Simulation summary

When N on O's site next to interstitial F in alpha-quartz SiO2 (P3221) (charge 0, atom: F with 1 N at 1.45 Å, part of the defect) is calculated with r²SCAN ΔSCF (remark: such values missed their lab check, which had only other elements), the F 1s core-level binding energy shift relative to substitutional F on the O site in charge state +1 is -3.95 eV, the initial-state F 1s binding-energy shift with respect to the F_O defect with charge +1 is -3.11 eV and the final-state screening term in ΔEB(F 1s) relative to F_O(q = +1) is -0.84 eV.